DFT results

With ωB97M(2)//PBE0-D3(BJ), we obtain for the gas-phase reaction [AgH]2 → 2 AgH (remark: not checked against measurements) a dissociation enthalpy (T = 298 K) of 115.6 kJ mol⁻¹.

Calculations on C2H2 adsorbed on bare W(110) (coverage 0.88 per nm², intact) with r2SCAN+rVV10 yield a shortest C-W bond length between adsorbate and surface of 2.15 angstrom, a largest change in C–C bond distance upon adsorption of 0.236 angstrom and a largest Δd(C-H) on adsorption of 0.032 angstrom.

Calculations on B interstitial at the (111) intrinsic stacking fault in Rh [Fm-3m, No. 225] with PBEsol on r2SCAN geometries (remark: not checked against measurements) yield a segregation energy at the lowest-energy site in the fault (negative = bound) of 0.255 eV and a segregation energy at the lowest-energy site near the fault (negative = bound) of 0.019 eV.

With transition-state theory on ωB97M-V//r2SCAN+rVV10, we obtain for the reaction C5H7O2* + H2O → Hacac + OH* at a full inhibitor layer of acetylacetone (enol) (bound by Hacac + NH2* → C5H7O2* + NH3; 3.4 per nm²) on a-Si3N4 surface bearing 4.3 NH2 groups and 4.3 NH groups per nm² (1.16 nm² cell, gas at 10 Pa) (remark: r2SCAN+rVV10 missed its lab check on layers' densities and losses; a higher saddle may lie on the way; its edge-sharing tetrahedra may be unusually reactive; one patch of a glass that a learned potential made; the loss may only thin the layer; the slab has a lower form) a log10 of the net rate per site in s⁻¹ at 150 °C, for this reaction in the absence of competing ones of -8.8, a log10 of the net rate per site in s⁻¹ at 250 °C, for this reaction in the absence of competing ones of -7.2, a log10 of the net rate per site in s⁻¹ at 350 °C, for this reaction in the absence of competing ones of -6.0 and a log10 of the net rate per site in s⁻¹ at 450 °C, for this reaction in the absence of competing ones of -5.2.

Calculations on an O atom (bonded to 2 In and 1 Ga; to 1 In, 1 Ga and 1 Zn without the defect; 3.98 Å from the defect) at an O vacancy holding one H (charge -1; as H on metal; the missing O was bonded to 1 In, 1 Ga and 2 Zn; nearest metals Zn at 1.9 Å, Ga at 1.9 Å, Zn at 2.4 Å, In at 3.2 Å and Ga at 3.4 Å) in amorphous oxide with a metal composition of In:Ga:Zn = 3:1:2 with LAK on r2SCAN geometries (remark: such values missed their lab check; a learned potential made the glass; it may ionize in a larger cell; metals trap two of the electrons, and in HSE06 such forms are almost never as stable as charge +1) yield a ¹⁷O quadrupolar coupling constant C_Q of 4.57 MHz.

With rev-vdW-DF2, we obtain for SiN* dissociation to N* and Si* on the Mo(110) surface (remark: this method missed its lab check) an activation energy from the adsorbed reactant of 0.30 eV.

With CCSD(T)//ωB97X-D3(BJ), we obtain for the CH3CF2 + F channel of gas-phase CH3CF3 dissociation (parent molecule: 1,1,1-trifluoroethane) (remark: not checked against measurements) a bond dissociation energy at 0 K of 5.45 eV.

Calculations on oxygen at the carbon position (O_C) in 4H-SiC [P6_3mc, No. 186] (4H polytype, hexagonal (h) C site, charge +1, 1 unpaired electron, no free-carrier scattering, 1e20 defects/cm³) with r2SCAN + T-matrix and Boltzmann transport (remark: this method missed its lab check on dopants that give free carriers; the defect's scattering is probably a little low; leaves out scattering by the defect's spin or reorientation) yield a κ_lat perpendicular to c at 300 K of 215 W/m·K and a lattice thermal conductivity along the c axis at 300 K of 199 W/m·K.

Calculations on Y–Si co-doped polar o-phase HfO2 (Pca2_1) with Y on 6.25% and Si on 3.12% of cation sites, compensated by vacancies on 1.56% of O sites (stress-free, one quasi-random Hf29Y2SiO63 cell, uniform polarization reversal through the tetragonal structure) with DFT-r2SCAN (remark: the same calculation in r2SCAN+rVV10 missed its lab check; real films switch at far lower fields) yield an Ec (intrinsic, max. path slope, forward) of 11.4 MV/cm and a theoretical intrinsic coercivity from the steepest slope of the polarization-reversal path, backward of 8.1 MV/cm.

Calculations on a free-standing (110) film of 8 cation layers cut from cubic (fluorite, Fm-3m) CeO2 (with 1 H2O taken up on each face per 42 Å² cell) with r2SCAN+rVV10 (remark: not checked against measurements; sensitive to the arrangement of H) yield a layer-averaged cation Bader charge (cation layer 7, numbered from the side with the higher vacuum level) of 2.38 e and a layer-averaged cation Bader charge (cation layer 8, numbered from the side with the higher vacuum level) of 2.37 e.

Calculations on Er-doped wurtzite AlN with Er on 41.7% of cation sites (stress-free, one quasi-random Al28Er20N48 cell, uniform polarization reversal through the layered hexagonal structure) with DFT (LDA) (remark: the same calculation in r2SCAN+rVV10 missed its lab check; real films switch at far lower fields) yield an Ec (intrinsic, max. path slope, forward) of 12.7 MV/cm and a theoretical intrinsic coercivity from the steepest slope of the polarization-reversal path, backward of 15.3 MV/cm.

Calculations on BOC(CH3)(CHC(CH3)(O)) on the (111) surface of copper with rev-vdW-DF2 (remark: this method missed its lab check) yield a formation energy with BH3(g), H2O(g), CH4(g) and H2(g) as reference species of 4.13 eV.

Calculations on Si2Cl6 adsorbed on bare C54-TiSi2(001) (coverage 0.64 per nm², intact) with r2SCAN+rVV10 (remark: partly dissociated, with a bond stretched by over 18%; the thin slab distorts; the surface is metastable, as it has a lower form; at best metastable, as a reacted form is lower in r2SCAN+rVV10; a bond of the surface opens) yield a distortion energy of the surface on adsorption of 0.41 eV, an E_def(adsorbate) of 4.26 eV, an interaction energy between the deformed adsorbate and the deformed surface of -7.27 eV and a nonlocal dispersion component of E_ads of -0.71 eV.

With CCSD(T)//ωB97X-D3(BJ), we obtain for the gas-phase dissociative ionization e⁻ + InMe(OEt) → InMe⁺ + OEt + 2 e⁻ (remark: not checked against measurements; a structure keeps a stray imaginary mode) an Eth (thermochemical, 0 K) of 9.28 eV.

Calculations on Ru(0001) with adsorbed AlCl3 and no other surface species or termination layer (coverage 0.99 per nm², intact) with r2SCAN+rVV10 (remark: this method missed its lab check; counts from the monomer, though the vapour can be largely dimers; at best metastable, as a reacted form is lower in r2SCAN+rVV10) yield an adsorption energy E_ads (negative = exothermic) of -2.65 eV.

With DFT-HSE06, we obtain for indium at the tantalum position (In_Ta) in B-Ta2O5 [C2/c, No. 15] (remark: the host's gap is unsure) an acceptor level (1-/0) above Ev of 0.94 eV, an acceptor level (1-/0) below Ec of 3.82 eV, a double acceptor level (2-/1-) above Ev of 1.26 eV and a double acceptor level (2-/1-) below Ec of 3.50 eV.